Computed values

Calculations on the interstitially N-doped Σ3 (111)[1-10] symmetric tilt GB in bcc Mo (nitrogen at an areal density of one atom per 0.17 nm² of interface, tensile loading normal to the interface at 0 K, no transverse strain allowed, 30-site bicrystal with a minimum width of 4.5 Å and interfaces 14 Å apart) with r²SCAN (remark: not checked against measurements; a rearranged structure's, as it gave way in part first, so it may depend much on the loading steps; usually a few % past an instability) yield a maximum normal stress in a first-principles tensile test of 33.2 GPa.
With RPBE, we obtain for nickel monoaluminide (NiAl) (Pm-3m) (uniaxial tension along [100] superimposed on a constant hydrostatic pressure of 8 GPa, other stress components relaxed, stress and strain relative to the hydrostatic state) (remark: not checked against measurements; in r2SCAN an instability sets in before the peak) an ideal tensile strength σ$_{ideal}$ at the first Cauchy stress maximum of 44.7 GPa and a nominal tensile strain at the stress maximum of 60 %.
Calculations on SrTiO3 (Pm-3m) (cubic perovskite structure, in tension along [111], other stresses relaxed) with PBEsol (remark: the same calculation in r2SCAN missed its lab check; in r2SCAN the structure is unstable, or nearly so, even before it's strained; another distortion may set in much earlier; earlier instabilities weren't tested) yield an ideal tensile strength σ$_{ideal}$ at the first Cauchy stress maximum of 57.9 GPa.
Calculations on germanium (Ge) (Fd-3m) (tensile loading in the [210] direction, uniaxial stress state) with RPBE (remark: the same calculation in r2SCAN missed its lab check) yield an ideal tensile strength σ$_{ideal}$ at the first Cauchy stress maximum of 11.0 GPa.
With r²SCAN, we obtain for silicon carbide (SiC) (F-43m) (tensile loading in the [110] direction, uniaxial stress state) (remark: this method missed its lab check) an ideal tensile strength σ$_{ideal}$ at the first Cauchy stress maximum of 57.0 GPa and a normalised ideal strength σ$_{id}$/E of 0.116.
Calculations on a periodically ordered alloy containing 1 Ge_Si per 8 Si lattice sites in silicon (Si) (Fd-3m) (electrically neutral P-43m cell of Si$_7$Ge, tensile test along [111], fully relaxed apart from the imposed strain) with PBEsol (remark: not checked against measurements; earlier instabilities weren't tested) yield an ideal tensile strength σ$_{ideal}$ at the first Cauchy stress maximum of 19.5 GPa, a nominal tensile strain at the stress maximum of 18.7 % and a relative change in ideal tensile strength (ITS) compared with the undoped material of -3.4 %.
Calculations on aluminum (Al) (Fm-3m) (constant hydrostatic P = −2 GPa, tension ∥ [100], other σ$_{ij}$ relaxed, σ and ε referenced to the state under P alone) with r²SCAN (remark: not checked against measurements; in r2SCAN an instability sets in before the peak) yield an ideal tensile strength σ$_{ideal}$ at the first Cauchy stress maximum of 13.3 GPa and a nominal tensile strain at the stress maximum of 30 %.
With HSE06 on r2SCAN geometries, we obtain for AlN (P63mc) (wurtzite structure, in tension along [10-10], other stresses relaxed) (remark: the same calculation in r2SCAN missed its lab check) an estimated ideal tensile strength σ$_{ideal}$ at the r2SCAN peak-stress strain of 42.8 GPa.
Calculations on RuAl (Pm-3m) (in tension along [110], other stresses relaxed) with PBEsol (remark: the same calculation in r2SCAN missed its lab check; in r2SCAN an instability sets in before the peak) yield an ideal tensile strength σ$_{ideal}$ at the first Cauchy stress maximum of 38.1 GPa.
With PBEsol, we obtain for an ordered alloy with Be on 1 of 8 Ga sites in GaN (P63mc) (wurtzite structure, neutral Ga7BeN8 cell of symmetry P3m1, in tension along [0001], other stresses relaxed) (remark: not checked against measurements; earlier instabilities weren't tested) an ideal tensile strength σ$_{ideal}$ at the first Cauchy stress maximum of 27.7 GPa, a nominal tensile strain at the stress maximum of 10.3 % and a relative change in ideal tensile strength (ITS) compared with the undoped material of -17.5 %.
With RPBE, we obtain for Ge substituting for Cu at the Σ5 (210)[001] symmetric tilt grain boundary in fcc Cu (one Ge atom per 0.14 nm² of boundary, pulled along its normal at 0 K with the lateral lattice held, 30-site bicrystal 3.6 Å across at its narrowest with boundaries 12 Å apart) (remark: not checked against measurements; usually a few % past an instability) a maximum normal stress in a first-principles tensile test of 10.8 GPa.
Calculations on interstitial O at the Σ7 (321)[-111] symmetric tilt grain boundary in bcc W (oxygen at an areal density of one atom per 0.38 nm² of interface, tensile loading normal to the interface at 0 K, no transverse strain allowed, 60-site bicrystal with a minimum width of 5.5 Å and interfaces 13 Å apart) with PBEsol (remark: not checked against measurements; usually a few % past an instability) yield a maximum normal stress in a first-principles tensile test of 30.6 GPa.